DFT results

1. MgPt2Zn (P4/mmm): DFT-r2SCAN volume 14.8 Å³ per atom